{"formula": "Y6As2Sb3Bi", "sg": "#12", "xc": "DFT-HSE06", "density of states within about 0.4 eV of the Fermi level [states/eV per atom]": 0.092}
{"formula": "Li2PdS2", "sg": "#36", "xc": "DFT-PBEsol", "volume [Å³/atom]": 16}
{"formula": "Ti3Co2Cu2Al", "sg": "#25", "xc": "DFT-PBEsol", "lattice constant a [Å]": 4.193, "lattice constant b [Å]": 4.287, "lattice constant c [Å]": 5.878, "density [g/cm³]": 6.531, "mean distance to the nearest neighbour [Å]": 2.418}
{"formula": "HfAu4Zn", "sg": "C2/m", "xc": "vdW-DF-cx", "density of states within about 0.2 eV of the Fermi level [states/eV per atom]": 0.306}
{"formula": "Pt2NiAl3", "sg": "#72", "xc": "DFT (LDA)", "energy of formation [eV/atom]": -0.6}
{"formula": "NiAg2In3", "sg": "#156", "xc": "DFT-PBEsol", "energy of formation [eV/atom]": 0.1}
{"formula": "Ca2CdO3", "sg": "#15", "xc": "DFT (LDA)", "remark": "doubtful: it includes the strain energy of another functional's geometry", "energy of formation [eV/atom]": -2.6}
{"formula": "CoAsS", "sg": "#31", "xc": "OFR2", "reflectance at 589 nm [%]": 50.12, "refractive index at 589 nm": 4.944, "extinction coefficient at 589 nm": 2.077, "refractive index at 193 nm": 1.302, "extinction coefficient at 193 nm": 1.878}